DFT results

DFT-r2SCAN predicts that an O atom (bonded to 3 In and 1 Ga; 2.55 Å from the defect) at interstitial H (charge -1; as a hydroxyl; nearest metals Zn at 2.3 Å, In at 2.5 Å, In at 2.6 Å, In at 2.7 Å and In at 2.9 Å) in InGaZnO4 quenched into the amorphous state at 270 K ps⁻¹ (remark: such values missed their lab check; a learned potential made the glass; metals trap two of the electrons, and in HSE06 such forms are almost never as stable as charge +1) has a C_Q (e²qQ/h) of ¹⁷O of 3.71 MHz and an electric-field-gradient (EFG) asymmetry η of 0.89.